Compound & Symmetry & Theory & Result & lab value \\
\hline
tetragonal Al1 Zn1 & P4/nmm, no. 129 & r2SCAN & crystallographic density D$_{x}$ 5.06 g cm⁻³; energy relative to the most stable decomposition products 23 meV atom⁻¹; cohesive energy per atom 2.51 eV atom⁻¹; DOS at E$_{F}$ 0.28 per eV per atom & - \\
monoclinic C1 I1 Y1 & C2/m, no. 12 & r2SCAN+rVV10 & crystallographic density D$_{x}$ 5.14 g cm⁻³; energy relative to the most stable decomposition products -23 meV atom⁻¹; cohesive energy per atom 5.56 eV atom⁻¹; DOS at E$_{F}$ 0.33 per eV per atom & - \\
Zr$_{3}$AlC$_{2}$ MAX phase & P6$_{3}$/mmc, no. 194 & r2SCAN & crystallographic density D$_{x}$ 5.61 g cm⁻³; energy relative to the most stable decomposition products 18 meV atom⁻¹; cohesive energy per atom 6.84 eV atom⁻¹; DOS at E$_{F}$ 0.26 per eV per atom & density = 5.77 g/cm³ (theoretical density from lattice parameters) \\
rhombohedral Eu1 F6 Si1 & R$\bar{3}$m, no. 166 & r2SCAN & crystallographic density D$_{x}$ 5.21 g cm⁻³; energy relative to the most stable decomposition products -55 meV atom⁻¹; cohesive energy per atom 5.26 eV atom⁻¹ & - \\